Calculated properties

## TiTaN$_2$ (P-6m2)
r²SCAN results
direction-averaged ρλ: 11.38 10⁻¹⁶ Ω m²
in-plane ρ$_0$ × λ (⊥ c): 17.40 10⁻¹⁶ Ω m²
bulk resistivity × MFP, c direction: 6.726 10⁻¹⁶ Ω m²
Poisson's ratio (Voigt–Reuss–Hill average): 0.265
longitudinal wave speed c$_L$ in a polycrystal: 7.258 km s⁻¹
polycrystalline transverse sound velocity: 4.104 km s⁻¹

## SrGaGeH (P3m1)
GGA-PBEsol results
hole eff. mass (directional harmonic avg.): 0.192 m_0
Voigt–Reuss–Hill shear modulus: 42.69 GPa
polycrystalline Young's modulus (Hill): 100.7 GPa
C$_{11}$: 142.0 GPa
C$_{12}$: 32.88 GPa